Calculated properties

monoclinic HfO2(010) between W(110) electrodes with 5.6 more O per nm², Hf atom (bonded to 6 O at 2.06 to 2.25 Å and 1 H at 2.15 Å; bonded to the added H; 2.7 Å into the monoclinic HfO2(010) from the electrode's outer plane) at interstitial H (1.3 Å outside the electrode's outer plane) in a stack / PBEsol ΔSCF on r²SCAN geometries (remark: atoms' shifts narrowly missed their lab check; one small model of the interface; a final state screened by an electron from the metal, up to 1 eV under the poorly screened one; the oxide's binding energies are probably too high) / offset of the solid's Fermi-referenced Hf 4f binding energy from the vacuum-referenced Hf 4f ionization energy of gaseous HfF4 -8.86 eV
m-HfO2(001) between two TaN(001) contacts, Hf atom (bonded to 4 O at 1.97 to 2.20 Å and 1 C at 2.19 Å; bonded to the added C; 2.9 Å into the monoclinic HfO2(001) from the electrode's outer plane) at C on O's site (2.2 Å into the monoclinic HfO2(001) from the electrode's outer plane) in a stack / r²SCAN ΔSCF (remark: atoms' shifts narrowly missed their lab check; one small model of the interface; the stack has a lower, rebuilt form; a final state screened by an electron from the metal, up to 1 eV under the poorly screened one; the oxide's binding energies are probably too high) / offset of the solid's Fermi-referenced Hf 4f binding energy from the vacuum-referenced Hf 4f ionization energy of gaseous HfF4 -9.30 eV